When a gain peak (mostly the O-H stretch of weakly hydrogen-bonded OH bonded to Si; the higher in wavenumber of 2 such) in the infrared difference spectrum (after less before, reacting groups only, field normal to the surface, 20 cm-1 line width) of the step In-O-H* + HfCl4 → In-O-HfCl3* + HCl (earlier: InMe3 binds at O-H and loses Me as CH4, then H2O replaces the grafted group's Me with OH, releasing CH4 (twice)) on α-cristobalite SiO₂(101) with a single-silanol density of 4.9 nm⁻² (simulation cell of 1.6 nm²) is calculated with r²SCAN+rVV10 (remark: such values missed their lab check in r2SCAN+rVV10; the product may have lower forms), the vibrational frequency in the harmonic approximation is 3779 cm⁻¹.